We ran full matrix elements in PBEsol, on HSE06's bands on 1T-SnS2 and found that its hole mobility from full matrix elements is 18 cm²/(V s).
We ran full matrix elements in PBEsol, on HSE06's bands on wurtzite BeSe in #186 and found that its hole mobility from full matrix elements is 320 cm²/(V s).
When Mg2Al2Se4S in #156 (carriers: holes) is calculated with full matrix elements in PBEsol, on HSE06's bands, the hole mobility from full matrix elements is 24 cm²/(V s).
When sulvanite Cu3NbS4 in #215 is calculated with full matrix elements in PBEsol, on HSE06's bands, the hole mobility from full matrix elements is 150 cm²/(V s).
When zinc-blende BePo in F-43m is calculated with full matrix elements in PBEsol, on HSE06's bands, the hole mobility from full matrix elements is 820 cm²/(V s).
We ran full matrix elements in PBEsol, on HSE06's bands on CdGaAsS in #160 and found that its hole mobility from full matrix elements is 320 cm²/(V s).
When MgAgAs-type ScAuSn is calculated with full matrix elements in PBEsol, on HSE06's bands, the hole mobility from full matrix elements is 720 cm²/(V s).
We ran full matrix elements in PBEsol, on HSE06's bands on MgBeTe2 in I-42d and found that its hole mobility from full matrix elements is 110 cm²/(V s).
When Mg2ZnP2 in #156 is calculated with full matrix elements in PBEsol, on HSE06's bands, the hole mobility from full matrix elements is 75 cm²/(V s).
When InS in #194 (carriers: holes) is calculated with full matrix elements in PBEsol, on HSE06's bands, the hole mobility from full matrix elements is 34 cm²/(V s).
We ran full matrix elements in PBEsol, on HSE06's bands on CsErTe2 in #194 and found that its hole mobility from full matrix elements is 19 cm²/(V s).
We ran full matrix elements in PBEsol, on HSE06's bands on stibnite Sb2S3 and found that its hole mobility from full matrix elements is 45 cm²/(V s).
When CsErO2 in #194 is calculated with full matrix elements in PBEsol, on HSE06's bands, the hole mobility from full matrix elements is 9.7 cm²/(V s).
When tolovkite (IrSbS) is calculated with full matrix elements in PBEsol, on HSE06's bands, the hole mobility from full matrix elements is 210 cm²/(V s).
We ran full matrix elements in PBEsol, on HSE06's bands on chalcopyrite CdGeP2 in #122 and found that its hole mobility from full matrix elements is 560 cm²/(V s).
We ran full matrix elements in PBEsol, on HSE06's bands on GaSi2P in #160 and found that its hole mobility from full matrix elements is 480 cm²/(V s).
When AlS in #194 is calculated with full matrix elements in PBEsol, on HSE06's bands, the hole mobility from full matrix elements is 27 cm²/(V s).
When SrPo in Fm-3m is calculated with full matrix elements in PBEsol, on HSE06's bands, the hole mobility from full matrix elements is 92 cm²/(V s).
We ran full matrix elements in PBEsol, on HSE06's bands on Cu2InAlO4 in #164 and found that its hole mobility from full matrix elements is 13 cm²/(V s).
When SiSe2 in #137 is calculated with full matrix elements in PBEsol, on HSE06's bands, the hole mobility from full matrix elements is 19 cm²/(V s).
When Mg2C3 in #12 is calculated with full matrix elements in PBEsol, on HSE06's bands, the hole mobility from full matrix elements is 29 cm²/(V s).
When InAlP2 in #115 is calculated with full matrix elements in PBEsol, on HSE06's bands, the hole mobility from full matrix elements is 220 cm²/(V s).
When ZnBe3Te4 in #215 (carriers: holes) is calculated with full matrix elements in PBEsol, on HSE06's bands, the hole mobility from full matrix elements is 290 cm²/(V s).
When AlSb in #216 is calculated with full matrix elements in PBEsol, on HSE06's bands, the hole mobility from full matrix elements is 540 cm²/(V s).